InGaZnO4 in the amorphous phase, O atom (bonded to 3 In and 1 Zn at 2.06 to 2.20 Å), defect-free, melt-quenched sample 3; LAK on r2SCAN geometries (remark: such values missed their lab check; a learned potential made the glass); ¹⁷O quadrupolar coupling constant C_Q: 1.83 MHz